Simulation summary

tetragonal ordered AlSb0.5As0.5 in P-4m2, (100) slab / r2SCAN+rVV10 / γ_surf: 0.82 J m⁻²
rhombohedral InGeSe in R-3m / r2SCAN+rVV10 / area-normalized exfoliation energy: 16.0 meV/Å^2 / IP of the freestanding monolayer: 5.725 eV / isolated-layer net areal moment density m/A: 0 μB per nm² / theoretical monolayer Eg,dir − Eg: 0.00 eV / theoretical band gap increase from bulk to freestanding monolayer: 0.79 eV
orthorhombic CuZrSi in Pnma, (013) slab / DFT (r2SCAN) / work function φ: 4.05 eV
monoclinic Ta2MnZn2O8 in C2/c / r2SCAN+rVV10 / formation energy per atom: -2.55 eV atom⁻¹
tetragonal Hf3Ge in P42/n, sulfur interstitial (S_i) / DFT (r2SCAN) / interstitial sulfur binding energy: 2.49 eV / ΔV_rel(S_i): 12.9 Å³ / net cell magnetic moment change ΔM for one added S atom: 0.00 Bohr magnetons
tetragonal GaNaGeSe4 in I-4 / r2SCAN+rVV10 / mass density: 4.30 g/cc / energy relative to competing phases: 15 meV per atom / cohesive energy of the solid: 3.42 eV atom⁻¹
rhombohedral Ca2SeI2 in R-3m / the study of doping limits (r2SCAN+rVV10, against HSE06's band edges) / n-type pinning energy below the CBM: -0.79 eV / p-type doping limit relative to the valence band maximum: 0.52 eV
Tm6WO12 in R-3 / r2SCAN+rVV10 / bulk modulus: 174 GPa
Ba16HfSn7O32 in C2/m / r2SCANh / bandgap calculated with spin–orbit coupling (SOC): 4.52 eV / mass density: 6.75 g/cc / energy relative to competing phases: -1 meV per atom
orthorhombic Nb3Ti2B6 in Cmmm / DFT (r2SCAN) / formation energy per atom: -0.92 eV atom⁻¹
cubic CdIr in Pm-3m / DFT (r2SCAN) / average volume per atom: 16.5 Å3/atom
orthorhombic Zr2LiN3 in Cmcm / DFT (r2SCAN) / formation energy of the most stable exchange antisite pair: 0.34 eV
cubic AlAu3 in Pm-3m / DFT (r2SCAN) / formation energy per atom: -0.16 eV atom⁻¹
zircon-type VHoO4 / r2SCAN+rVV10 / conduction-band density of states effective mass: 1.18 m_0 / DOS effective mass md* for holes: 5.90 m_0 / minimum interband spacing to the next-higher band over near-edge electron states: 0.61 eV / minimum directional electron effective mass: 0.99 m_0 / effective electron mass mn* in the direction of largest mass: 1.36 m_0 / absolute CBM offset between spin channels: 0.00 eV
ZrNi2Si2 in P4/nmm, no spin / DFT (r2SCAN) / mass density: 6.51 g/cc / cohesive energy of the solid: 5.70 eV atom⁻¹ / N(EF): 0.358 per eV per atom
orthorhombic Ta2MgN4 in Cmcm, hydrogen interstitial (H_i) / the study of a defect in DD-RSH-CAM (with r2SCAN's lattice and size correction) / formation energy of interstitial H⁺ with the Fermi level at the valence band maximum (DD-RSH-CAM, H2 gas reference): -0.68 eV